Compound & Case & Method & Remark & Result \\
\hline
O-O dimer formed by self-trapped holes (peroxide, defect charge +2) in an amorphous oxide with cation ratio In:Ga:Zn = 1:1:4 & within a few Å of an O site at E_V, initial d(O–Zn) = 1.87, 1.94, 1.96 Å & HSE06 & a learned potential made the glass; not checked against measurements, and a related check on crystals missed; one site in one model & charge-state transition level (2+/0) under the CBM 1.35 eV; charge-state transition level (2+/0) referenced to the VBM 1.04 eV \\
nitrogen-on-oxygen substitutional defect in amorphous indium-gallium-zinc oxide (In:Ga:Zn molar ratio of 3:1:2) & on O site, pre-defect bond distances 1.95 Å to Ga and 2.08/2.19/2.27 Å to In & DD-PBE0 & a learned potential made the glass; not checked against measurements, and a related check on crystals missed; one site in one model & charge-state transition level (+/−) under the CBM 0.90 eV; charge-state transition level (+/−) referenced to the VBM 2.12 eV \\